Computed values

CuScO2, doped with 10^20.4 cm⁻³ Ca, grown at 950 °C with anion share 0.6 and copper share 1 by VASP (PBEsol with hybrid band edges) -> log₁₀ of the hole density in cm⁻³ 18.64, chemical-potential supersaturation 0.0676 eV